Calculated properties

| compound | functional | remark | interlayer distance at the interface [Å] |
|---|---|---|---|
| SrHfO₃(001) covered by Ru(0001) | r2SCAN+rVV10 | - | 1.68 |
| AlN(11−20) covered by Cu(001) | r2SCAN+rVV10 | - | 1.98 |
| Sn(100) on Ta3N5(110) (pseudobrookite structure) | r2SCAN+rVV10 | - | 2.20 |
| LaInO₃(010) covered by Sr(111) | r2SCAN+rVV10 | the interface didn't stay intact | -1.43 |
| MgTiO₃(0001) covered by W(110) | r2SCAN+rVV10 | - | 1.93 |
| ScN(001) covered by W(110) | r2SCAN+rVV10 | - | 2.28 |
| Li₂O(111) covered by TiAl(101) | r2SCAN+rVV10 | - | 2.72 |
| TaN-terminated tungsten carbide-type TaN(10−11) covered by Al(001) | r2SCAN+rVV10 | - | 1.80 |